First-principles data

cubic Zn6Hf6N [Fd-3m, cubic]
functional: r2SCAN
volume: 16.2 Å³ per atom